Simulation summary

At the harmonic transition-state theory on r2SCAN+rVV10//rev-vdW-DF2 level, I atom transfer from adsorbed AlHI to the Al-terminated NiAl(100) surface, leaving AlH* (remark: the same calculation in rev-vdW-DF2 missed its lab check on barriers) shows a log10 of the forward rate constant in s⁻¹ (200 °C) of 10.1, a log10 of the forward rate constant in s⁻¹ (300 °C) of 10.5, a log10 of the forward rate constant in s⁻¹ (400 °C) of 10.7 and a log10 of the backward rate constant in s⁻¹ (300 °C, per site at unit coverages) of 5.8.
At the harmonic transition-state theory on r2SCAN+rVV10//rev-vdW-DF2 level, the reaction Al(C2H5)(acac)* → Al(C2H5)* + acac* on Al/Cu-terminated θ-CuAl2(101) (acac: acetylacetonate) (remark: the same calculation in rev-vdW-DF2 missed its lab check on barriers) shows a log10 of the forward rate constant in s⁻¹ (200 °C) of 1.0, a log10 of the forward rate constant in s⁻¹ (300 °C) of 3.5, a log10 of the forward rate constant in s⁻¹ (400 °C) of 5.2 and a log10 of the backward rate constant in s⁻¹ (300 °C, per site at unit coverages) of 6.9.
According to harmonic transition-state theory on r2SCAN+rVV10//rev-vdW-DF2, the bond-breaking step SiH4* → SiH3* + H* on silicon-precovered ruthenium (10-15), 5.9 Si nm⁻² (1.35 nm² surface supercell) (remark: the same calculation in rev-vdW-DF2 missed its lab check on clean surfaces' barriers; it may split as it lands; no saddle was found on the path) has a log10 of the forward rate constant in s⁻¹ (200 °C) of 12.6, a log10 of the forward rate constant in s⁻¹ (300 °C) of 12.7 and a log10 of the forward rate constant in s⁻¹ (400 °C) of 12.8.
According to harmonic transition-state theory on optB88-vdW//rev-vdW-DF2, the reaction Ru(chd)(CO)3* → Ru(CO)3* + chd* on Al/Ru-terminated RuAl(110) (chd: 1,3-cyclohexadiene) (remark: the same calculation in rev-vdW-DF2 missed its lab check on barriers; a lower path, on which other bonds change too, may exist; the barrier may be far too high, as the path may not begin at the reactant's lowest pose; DFT didn't follow the whole path) has a log10 of the forward rate constant in s⁻¹ (200 °C) of -5.2, a log10 of the forward rate constant in s⁻¹ (300 °C) of -2.0, a log10 of the forward rate constant in s⁻¹ (400 °C) of 0.2, a log10 of the backward rate constant in s⁻¹ (300 °C, per site at unit coverages) of -6.4 and a log10 of the reaction probability per collision from the gas (300 °C) of 0.0.
At the harmonic transition-state theory on r2SCAN+rVV10//rev-vdW-DF2 level, the reaction Ti(CH3)2Cp2* → Ti(CH3)Cp2* + CH3* on Si-terminated C54-TiSi2(111) precovered with 2.8 (Cp) per nm² (1.82 nm² surface supercell) (remark: the same calculation in rev-vdW-DF2 missed its lab check on clean surfaces' barriers; no saddle, and the path may rise further; may be too fast, as any rise to the separated fragments isn't counted) shows a log10 of the forward rate constant in s⁻¹ (200 °C) of 9.8, a log10 of the forward rate constant in s⁻¹ (300 °C) of 10.2 and a log10 of the forward rate constant in s⁻¹ (400 °C) of 10.5.
According to harmonic transition-state theory on r2SCAN+rVV10//rev-vdW-DF2, the loss of one I atom from adsorbed MoO2I2 to the Mo(110) surface, leaving MoO2I* and I*, at a NH precoverage of 10.7 per nm² (1.12 nm² surface supercell) (remark: the same calculation in rev-vdW-DF2 missed its lab check on clean surfaces' barriers; the layer rearranges into a higher form than its reference, and a lower one may exist; may be too fast, as any rise to the separated fragments isn't counted) has a log10 of the forward rate constant in s⁻¹ (200 °C) of -0.1, a log10 of the forward rate constant in s⁻¹ (300 °C) of 2.2, a log10 of the forward rate constant in s⁻¹ (400 °C) of 3.7 and a log10 of the reaction probability per collision from the gas (300 °C, if the layer doesn't block it) of 0.0.
At the harmonic transition-state theory on r2SCAN+rVV10//rev-vdW-DF2 level, CH3OH* dissociation to CH3* + OH* on Ir(211) with 1.6 acac/nm² preadsorbed (1.82 nm² cell, acac: acetylacetonate) (remark: the same calculation in rev-vdW-DF2 missed its lab check on clean surfaces' barriers; the layer has a lower arrangement that the search missed; the barrier may be too high, as the path starts above the reactants' lowest state; the search may have missed a lower arrangement of the layer) shows a log10 of the forward rate constant in s⁻¹ (200 °C) of -6.3, a log10 of the forward rate constant in s⁻¹ (300 °C) of -2.9, a log10 of the forward rate constant in s⁻¹ (400 °C) of -0.5, a log10 of the backward rate constant in s⁻¹ (300 °C, per site at unit coverages) of -12.5 and a log10 of the reaction probability per collision from the gas (300 °C, if the layer doesn't block it) of -8.9.
According to harmonic transition-state theory on optB88-vdW//rev-vdW-DF2, the reaction CH3N(CH3)CH2CH2NCH2* → CH3N(CH3)CH2CH2N* + CH2* on Co/Si-terminated CoSi2(110) (remark: the same calculation in rev-vdW-DF2 missed its lab check on barriers) has a log10 of the forward rate constant in s⁻¹ (200 °C) of 4.6, a log10 of the forward rate constant in s⁻¹ (300 °C) of 6.1, a log10 of the forward rate constant in s⁻¹ (400 °C) of 7.2, a log10 of the backward rate constant in s⁻¹ (300 °C, per site at unit coverages) of -2.3 and a log10 of the reaction probability per collision from the gas (300 °C) of 0.0.
At the harmonic transition-state theory on r2SCAN+rVV10//rev-vdW-DF2 level, the elementary step CF3C(O)CCOH* + * → CF3C(O)CCO* + H* on Rh(100) (remark: the same calculation in rev-vdW-DF2 missed its lab check on barriers) shows a log10 of the forward rate constant in s⁻¹ (200 °C) of 1.7, a log10 of the forward rate constant in s⁻¹ (300 °C) of 3.8, a log10 of the forward rate constant in s⁻¹ (400 °C) of 5.2, a log10 of the backward rate constant in s⁻¹ (300 °C, per site at unit coverages) of 2.4 and a log10 of the reaction probability per collision from the gas (300 °C) of 0.0.
At the harmonic transition-state theory on optB88-vdW//rev-vdW-DF2 level, the elementary step SiH3OC(CH3)(CHC(CH3)(O))* → SiH3* + acac* on Ni/Si-terminated NiSi(010), axis setting b < a < c (acac: acetylacetonate) (remark: the same calculation in rev-vdW-DF2 missed its lab check on barriers; a lower, chelated state may have been missed) shows a log10 of the forward rate constant in s⁻¹ (200 °C) of 7.2, a log10 of the forward rate constant in s⁻¹ (300 °C) of 8.4 and a log10 of the forward rate constant in s⁻¹ (400 °C) of 9.3.
According to harmonic transition-state theory on optB88-vdW//rev-vdW-DF2, the Pt(CH3)(CO)* fragmentation step giving Pt(CO)* + CH3* on an Pt(111) slab (remark: the same calculation in rev-vdW-DF2 missed its lab check on barriers) has a log10 of the forward rate constant in s⁻¹ (200 °C) of 7.6, a log10 of the forward rate constant in s⁻¹ (300 °C) of 8.4, a log10 of the forward rate constant in s⁻¹ (400 °C) of 9.0 and a log10 of the backward rate constant in s⁻¹ (300 °C, per site at unit coverages) of 7.1.
At the harmonic transition-state theory on optB88-vdW//rev-vdW-DF2 level, the CH2OH* → HCHO* + H* step on Al-terminated D0₂₃-ZrAl3(110) (remark: the same calculation in rev-vdW-DF2 missed its lab check on barriers) shows a log10 of the forward rate constant in s⁻¹ (200 °C) of 5.5, a log10 of the forward rate constant in s⁻¹ (300 °C) of 6.7, a log10 of the forward rate constant in s⁻¹ (400 °C) of 7.6 and a log10 of the backward rate constant in s⁻¹ (300 °C, per site at unit coverages) of 1.6.
According to harmonic transition-state theory on optB88-vdW//rev-vdW-DF2, the reaction AlH(hfac)* → Al(hfac)* + H* on Cu(111) (hfac: hexafluoroacetylacetonate) (remark: the same calculation in rev-vdW-DF2 missed its lab check on barriers) has a log10 of the forward rate constant in s⁻¹ (200 °C) of 11.2, a log10 of the forward rate constant in s⁻¹ (300 °C) of 11.6, a log10 of the forward rate constant in s⁻¹ (400 °C) of 11.9 and a log10 of the backward rate constant in s⁻¹ (300 °C, per site at unit coverages) of 11.4.
At the harmonic transition-state theory on rev-vdW-DF2 level, the reaction SiH3N(CH3)2* → N(CH3)2* + SiH3* on Ru/Si-terminated CsCl-type RuSi(110) precovered with 6.2 CO per nm² (0.97 nm² cell) (remark: this method missed its lab check on clean surfaces' barriers; the surface itself rearranges; an adsorbed state may be short-lived; no saddle was found on the path; may be too fast, as any rise to the separated fragments isn't counted) shows a log10 of the forward rate constant in s⁻¹ (200 °C) of 6.9, a log10 of the forward rate constant in s⁻¹ (300 °C) of 8.1 and a log10 of the forward rate constant in s⁻¹ (400 °C) of 9.0.